Computed values

Ca2Au3Zn4Al in P-4m2
functional: r²SCAN
remark: metallic, and in good metals electrons carry most of the heat
bulk over shear modulus: 4.27
longitudinal sound speed: 3.52 km/s
transverse sound speed: 1.49 km/s
mean sound speed: 1.68 km/s
Debye temperature: 186 K
minimum lattice thermal conductivity: 0.50 W/(m K)